Computed values

formula  space group  system  functional  remark  result
orthorhombic Fe2PtNi (110)  Pmmm, #47  6.3-Å-thick slab  LDA  -  N(E) within ~0.2 eV of E_F 0.879 states/eV per atom; near-E_F spin polarization -67.39 %; highest spin moment of any atom 2.841 Bohr magnetons
tetragonal TiMo4 (110)  I4/m, #87  15.0-Å-thick slab  PBE  -  N(E) within ~0.2 eV of E_F 0.788 states/eV per atom
Cu3Al2  -  thin film exposing the (001) face, thickness ≈ 10 Å, indexed as {103} in the underlying tetragonal cell  PBEsol  -  N(E) within ~0.2 eV of E_F 0.319 states/eV per atom
cubic NiO (001)  Fm-3m, #225  8.4-Å-thick slab  PBE  not the ground state  N(E) within ~0.2 eV of E_F 0.549 states/eV per atom; near-E_F spin polarization -2.15 %; highest spin moment of any atom 1.479 Bohr magnetons
tetragonal WSi2 (001)  I4/mmm, #139  15.7-Å-thick slab  PBEsol  -  N(E) within ~0.2 eV of E_F 0.399 states/eV per atom
tetragonal TaAg (001)  P4/nmm, #129  6.0-Å-thick slab  PBEsol  -  N(E) within ~0.2 eV of E_F 2.061 states/eV per atom
orthorhombic CoNiCu  Imm2, #44  -  PBE  -  N(E) within ~0.2 eV of E_F 1.141 states/eV per atom; mean Fermi speed 2.407 10⁵ m/s; near-E_F spin polarization -73.04 %; highest spin moment of any atom 1.639 Bohr magnetons
orthorhombic NbWO4 (100)  Cmmm, #65  7.0-Å-thick slab  r2SCAN  -  N(E) within ~0.2 eV of E_F 0.763 states/eV per atom
InBNSb  R3m  -  r2SCAN  -  N(E) within ~0.2 eV of E_F 0.116 states/eV per atom
orthorhombic TiTaW2 (010)  Cmm2, #35  4.5-Å-thick slab  LDA  -  N(E) within ~0.2 eV of E_F 1.198 states/eV per atom
cubic MoO2 (001)  Fd-3m, #227  4.1-Å-thick slab  r2SCAN  -  N(E) within ~0.2 eV of E_F 0.294 states/eV per atom
tetragonal NaAlSi  P4/nmm, #129  -  PBEsol  -  N(E) within ~0.2 eV of E_F 0.144 states/eV per atom
orthorhombic PtNiSi2 (100)  Pmn21, #31  3.5-Å-thick slab  PBE  -  N(E) within ~0.2 eV of E_F 0.634 states/eV per atom
tetragonal Ni2TlS2 (100)  I4/mmm, #139  3.7-Å-thick slab  r2SCAN  -  N(E) within ~0.2 eV of E_F 0.637 states/eV per atom
tetragonal CoNiSi4  P4/mmm, #123  -  LDA  -  N(E) within ~0.2 eV of E_F 0.188 states/eV per atom
Ni2AlAs  Pmn21  -  PBEsol  -  N(E) within ~0.2 eV of E_F 0.317 states/eV per atom